First-principles data

Crystal & Case & Functional & Remark & Result \\
\hline
diamond (C) & interstitial Al atom & G0W0 from r²SCAN + r²SCAN relaxation energies & a lower state may be missing; an unsure finite-size correction; the host's gap may be too narrow; not converged with the cell's size; not checked against measurements & transition level ε(3+/2+) measured from the VBM 1.05 eV; transition level ε(2+/1+) measured from the VBM 1.80 eV \\
gas-phase reaction SbH2(vinyl) → SbH3 + C2H2 & - & r²SCAN-D4//PBE0-D3(BJ) & not checked against measurements & ΔH_298K for the reaction 158.2 kJ mol⁻¹ \\